Computed values

According to HSE06, K₃AsO₃Se (P2₁/m) has a calculated band gap of 4.0 eV.

According to HSE06, Ra₂UF₈ (C2/m) has a calculated band gap of 3.6 eV.

At the HSE06 level, Bi7ScTi6O24 (P1) shows a calculated band gap of 3.6 eV.

At the HSE06 level, KCuOsBr₆ (P312) shows a calculated band gap of 0.7 eV.